DFT results

Task: estimate the PET-OMat-S (machine-learned potential) result for a substitutional Al impurity at the Ge site (site 2 of 2) in V12SnGe3 [Pmmm, no. 47] (on 1 of 6 sublattice sites).
Answer: substitution energy 0.8 eV

Q: What does HSE06+D3(BJ) give for a substitutional Si impurity at the As site in Bi4As2Se3 [P-3m1, no. 164] (on 1 of 8 sublattice sites) (remark: doubtful: it includes the strain energy of another functional's geometry)?
A: The substitution energy is 1.6 eV.

Task: estimate the PBEsol result for Si substituting for Ge (4-fold site) in Ca2Pd4SnGe3 [P-4m2] (1 in 12).
Answer: substitution energy 0.0 eV

Task: estimate the PBEsol result for Au substituting for Nb in Nb3In [Pm-3n] (1 in 24).
Answer: substitution energy -0.5 eV

Q: What does PBEsol give for a substitutional Ta impurity at the Zn site in ZnTe [P6422, no. 181] (on 1 of 12 sublattice sites) (remark: doubtful: the cell isn't fully relaxed)?
A: The substitution energy is 2.4 eV.

Task: estimate the r2SCAN+rVV10 result for Bi substituting for Mn in MgMnHfSe4 [Imma] (1 in 4) (remark: doubtful: it includes the strain energy of another functional's geometry).
Answer: substitution energy 1.8 eV

Task: estimate the vdW-DF2 result for a substitutional Ag impurity at the Pd site in Au2PdSn [I-4m2, no. 119] (on 1 of 8 sublattice sites) (remark: doubtful: it includes the strain energy of another functional's geometry).
Answer: substitution energy 0.3 eV

Task: estimate the r2SCAN result for a substitutional Hf impurity at the Ti site (8-fold site) in Ti6MoCo5 [Immm, no. 71] (on 1 of 12 sublattice sites) (remark: doubtful: it includes the strain energy of another functional's geometry).
Answer: substitution energy 0.2 eV

Task: estimate the BEEF-vdW result for a substitutional Ge impurity at the Al site in CuGa4Al [I4/mcm, no. 140] (on 1 of 4 sublattice sites) (remark: doubtful: it includes the strain energy of another functional's geometry).
Answer: substitution energy 0.5 eV

Q: What does TM give for a substitutional vanadium impurity at the Sc site in YScO2 [R-3m, no. 166] (on 1 of 7 sublattice sites) (remark: doubtful: it includes the strain energy of another functional's geometry)?
A: The substitution energy is 2.4 eV.

Task: estimate the LDA result for a substitutional S impurity at the Se site (site 2 of 3) in Pb6Se5Te [Pmmm, no. 47] (on 1 of 20 sublattice sites) (remark: doubtful: it includes the strain energy of another functional's geometry).
Answer: substitution energy -0.1 eV

Q: What does HSE06 give for a substitutional Sr impurity at the Ca site in BaCaLa2Rh [P2/m, no. 10] (on 1 of 6 sublattice sites)?
A: The substitution energy is 0.2 eV.

Task: estimate the SevenNet-0 (machine-learned potential) result for Li substituting for Pd in LaPt4Pd [P-6m2] (1 in 6).
Answer: substitution energy -0.8 eV

Q: What does vdW-DF3-opt1 give for a substitutional Be impurity at the Pd site (site 2 of 2) in D022 TaPd3 [I4/mmm, no. 139] (on 1 of 27 sublattice sites) (remark: doubtful: it includes the strain energy of another functional's geometry)?
A: The substitution energy is 1.0 eV.

Task: estimate the HSE06 result for As substituting for Zn in ZnGeO3 [Pnma] (1 in 8).
Answer: substitution energy 4.4 eV

Q: What does MS-B86bl give for Na substituting for Nb in NbCo2 [Fd-3m] (1 in 8) (remark: doubtful: it includes the strain energy of another functional's geometry)?
A: The substitution energy is 2.6 eV.

Q: What does SG4 give for Ge substituting for Sn (site 1 of 3) in La2Pd3ZnSn4 [C222] (1 in 12)?
A: The substitution energy is 0.1 eV.

Task: estimate the PBEsol result for a substitutional Cd impurity at the Bi site in a sheet of Bi2In2Sb2Te9 (on 1 of 4 sublattice sites).
Answer: substitution energy 0.4 eV

Task: estimate the r2SCAN+rVV10 result for a substitutional Pb impurity at the Ga site in a sheet of In3GaSe3S (on 1 of 4 sublattice sites).
Answer: substitution energy 1.4 eV

Task: estimate the PBEsol result for Ta substituting for V in Y2V2O7 [Fd-3m] (1 in 8).
Answer: substitution energy -2.0 eV

Q: What does AM05 give for a substitutional Mn impurity at the Ni site in Mg2Ni3As [R-3m, no. 166] (on 1 of 12 sublattice sites) (remark: doubtful: it includes the strain energy of another functional's geometry)?
A: The substitution energy is 0.8 eV.

Q: What does HSE06 give for a substitutional Zn impurity at the Ti site in Ti3Al [P63/mmc, no. 194] (on 1 of 18 sublattice sites) (remark: doubtful: it includes the strain energy of another functional's geometry)?
A: The substitution energy is 0.3 eV.

Q: What does HSE06 give for a substitutional Bi impurity at the Te site in AgGaSTe [I212121, no. 24] (on 1 of 8 sublattice sites) (remark: doubtful: it includes the strain energy of another functional's geometry)?
A: The substitution energy is 1.8 eV.

Q: What does r2SCAN+D3(BJ) give for a substitutional Nb impurity at the Ti site in MgTiPd [P4/nmm, no. 129] (on 1 of 8 sublattice sites)?
A: The substitution energy is 0.4 eV.